Ti2SiTe6 in C2/m, +1% biaxial strain in the (001) plane by GGA-PBEsol → density of states within about 0.2 eV of the Fermi level 0.461 states/eV per atom
NbRh in Pmma by TPSS → density of states within about 0.2 eV of the Fermi level 1.016 states/eV per atom, mean Fermi velocity 4.022 10⁵ m/s